Computed values

AsSe₂ [No. 5]; r2SCAN meta-GGA; ρ: 4.46 g/cm3; decomposition energy ΔEd (compound minus competing phases): 13 meV/atom; cohesive energy of the solid: 2.75 eV atom⁻¹
InAsS4 [I-4]; r2SCAN meta-GGA; mean atomic volume: 26 A^3/atom
Ca₃Ni₂O₇ [No. 36]; r2SCAN meta-GGA; mean atomic volume: 11 A^3/atom
rock-salt SnSe [Fm-3m]; r2SCAN meta-GGA; modulus of rigidity (G): 32 GPa; Young's modulus (Y): 80 GPa [measured: SnSe (Pnma): Young's modulus 26.4 GPa (ultrasonic pulse echo); SnSe (α, Pnma): shear modulus 16 GPa]